DFT results

With HSE, we obtain for niobium incorporated on the zirconium sublattice next to an oxygen interstitial (Nb(Zr)–O(i)) in monoclinic ZrO2 (0 charge state, S = 1/2, symmetry close to C1) (remark: this charge is never the stable one) a total spin population on the Nb atoms of 0.00 electrons, a total spin population on the O atoms of 1.05 electrons and a total spin population on the Zr atoms of -0.05 electrons.